Computed values

r²SCAN gives vanadium replacing Nb in trigonal NbSi3C4 in No. 156 (site fraction 1/4) a density of states within about 0.4 eV of the Fermi level of 0.194 states/eV per atom, a spin polarisation near the Fermi level of -10.78 %, a net spin moment of the cell of 2.08 μB and a largest spin moment on one atom of 0.715 μB. GGA-PBEsol gives a neutral vacancy on the O sublattice (VO) (next to 2 Ge and 1 Si) in orthorhombic GeSiO4 in No. 65 (24-atom supercell at -1.5% (001) epitaxial strain, {001} in tetragonal indexing) a mean outward shift of the defect site's first shell of neighbours of -0.091 Å and a largest shift of a host atom of 0.178 Å. GGA-PBEsol gives a rock-salt InN(110) slab (d_slab = 6.6 Å) a surface energy of 1.61 J/m². SevenNet-0 (machine-learned potential) predicts that CoAg2Cu in C2/m has a bulk modulus of 112 GPa. PBE+D3(BJ) gives a 2D sheet of monoclinic WMoS2Se2 in No. 8 (layer count 2) a mean distance to the nearest neighbour of 2.446 Å, a height between the outermost atoms of 9.651 Å and a mean spacing of the layers of 6.258 Å. SevenNet-0 (machine-learned potential) gives Si replacing Ge (SiGe) (next to 4 Ge) in rhombohedral Sn3Ge5 in No. 146 (site fraction 1/20) a substitution energy of 0.17 eV. PET-OMat-S+D3(BJ) (machine-learned potential) predicts that Al4PAs3 in Cm has a volume of 22.1 Å³ per atom. GGA-PBE predicts that a monoclinic Sn4Ge3(001) slab in No. 12 (d_slab = 18.5 Å) has a mean distance to the nearest neighbour of 2.869 Å, a distance between the film's outermost nuclei of 16.23 Å and a shortest distance between two atoms of 2.742 Å. PBEsol+D3 gives In2GaBAlSb5 in C2 (remark: doubtful: it includes the strain energy of another functional's geometry) an energy of mixing from In2Ga2AlSb5 and In2B2AlSb5 in the C2221 structure of -10.10 meV/atom. rVV10 predicts that PdPtSe4O10 in P-1 has a shear modulus (Hill average) of 18.56 GPa, a Young's modulus (Hill average) of 45.67 GPa, a highest zone-centre vibration of the computed cell of 741.1 cm⁻¹, an energy of mixing from PtSe2O5 and PdSe2O5 in the C2/c structure of -0.928 meV/atom and a Poisson's ratio (Hill average) of 0.230. GGA-PBE predicts that a monoclinic La3LuO6(010) slab in No. 8 (d_slab = 7.7 Å) has an electron affinity of 1.20 eV. PBE+D3(BJ) gives a 2D sheet of SnO2 an ionization potential of 8.66 eV.